Simulation summary

At the rVV10 level, Cl3HSi (space group P63, no. 173) (2 GPa) shows a volume of 21.2 Å3/atom. According to SevenNet-0 (machine-learned potential), In3Mn2Ni (space group P4/mmm, no. 123) ((110) biaxial strain, ε = +3%) has a volume of 17.7 Å3/atom. At the DFT-PBEsol level, Cl6CsTaTl (space group P3m1, no. 156) shows a volume of 28.1 Å3/atom. According to DFT-PBEsol, ordered Sn0.5Ge0.5S (space group P4/mmm, no. 123) has a volume of 21.4 Å3/atom.